Simulation summary

According to r2SCAN meta-GGA, Sr2NiIrZn6 (R-3m) has a C_abs/V of a small sphere in water (400–700 nm) of 18 μm²/μm³ and a C_abs/V of a small sphere in water (700–1350 nm) of 8.3 μm²/μm³.